Simulation summary

- hafnium titanium nitride (Hf3TiN4) in #166: DFT (r2SCAN) average volume per atom 11.0 Å³ per atom
- PtNi3GeSi3 in #6, biaxial ε_∥ = +0.8%, (001) plane: DFT (PBE) average volume per atom 13.5 Å³ per atom
- scandium copper gallium oxide (ScCu2GaO4) in #164, uniaxial strain ε = -1.6% along [0001]: PBE+U average volume per atom 12.3 Å³ per atom
- rubidium cobalt zirconium fluoride (Rb2Co3ZrF12) in #166: PBE+U average volume per atom 17.5 Å³ per atom